Computed values

* Zr2Ta2WC5 in C2/m, neutral H interstitial, 30-atom cell, from the pure elements: DFT-r2SCAN ΔEf 1.59 eV